Compound	Space group	System	Method	Remark	Result
sodium thallium oxide NaTlO₂	I4₁/amd	(101) face, 12.8 Å thick film	DFT (r2SCAN)	-	E_vac − E_CBM 3.63 eV
Hf3Zr3CN3	P1	Ta substituting for Zr (next to 2 C and 4 N), 1 in 9	BEEF-vdW	doubtful: the cells may differ in a second way, such as a distortion that only some of them made, so their differences needn't come from the stated change	electronic DOS in a window of about ±0.4 eV centered on the Fermi energy 0.614 states/eV per atom
lanthanum tin antimonide La₃SnSb₂	Immm	(100) face, 9.0 Å thick film	hybrid DFT (HSE06)	-	valence band maximum below the vacuum level 3.77 eV
palladium selenide Pd₂Se₃	Cmcm	-	evGW0@r2SCAN	-	calculated band-gap energy 0.74 eV
BaSr2Pd	Cmcm	(001) surface, 15.5 Å film	r2SCAN+SOC	-	E_vac − EF 2.46 eV
scandium zinc vanadium oxide ScZnVO₄	Imma	F replacing O (next to 2 Sc, 1 V and 1 Zn), substitution level 1/16	BEEF-vdW	-	spin polarization near the Fermi level 98.38 %; total magnetization of the cell 9 Bohr magnetons; highest spin magnetic moment among all atomic sites 1.996 Bohr magnetons
Y4CoNi3Sn2	Cm	-	hybrid DFT (HSE06)	doubtful: it includes the strain energy of another functional's geometry	ΔHf -0.50 eV per atom
Mg2GeO4	Pbam	(010) surface, 13.5 Å film	TASK	-	E_vac − E_CBM 1.21 eV